DFT results

Formula  Symmetry  System  Method  Remark  Result
single W impurity in carbon-doped silicon oxide (SiCOH) with 25% CH2 bridging  -  in the +2 charge state, mean over the most stable site of each cell  DFT-r2SCAN  the glass is a bond-switching model  Bader charge on the W atom 1.77 e; total spin moment of the cell 2.7 Bohr magnetons
Ni3Si  Pm-3m  W replacing Ni  DFT-r2SCAN  -  Bader charge on W 0.60 e; atomic magnetic moment of tungsten 0 Bohr magnetons; defect relaxation volume 8.0 Å^3; minimum W-Ni distance 2.50 Å; minimum W-Si distance 2.58 Å
bare W(110)  -  surface W atom (bonded to H and 10 W, and to B of the adsorbate; level with the adsorbate-free surface's top heavy atom; one of 2 alike) beside the adsorbed product of the step B2H6 → H* + B2H5* (B2H6 dissociates at its B-H bond), coverage 0.88 per nm²  r2SCAN on r2SCAN+rVV10 geometries  the product may have lower forms  ground-state partial charge on W from Bader analysis 0.20 e; QTAIM charge of W in the presence of the core hole, including the hole's charge -0.41 e; range of initial-state W 4f7/2 core-level shifts among like atoms (max − min) 0.14 eV
substitutional tungsten on an ruthenium site in a-Ru46W28N26  -  mean value over the sites sampled  DFT-r2SCAN  a learned potential made the glass  Bader charge on the W atom 1.01 e; atomic volume of W from Bader analysis 13.5 Å^3; local moment on the W atom 0 Bohr magnetons; first-neighbour distance of the W atom 2.01 Å